Calculated properties

InB2P3 (Cmcm) was studied in DFT-LDA, where its V/N equals 18 Å³/atom.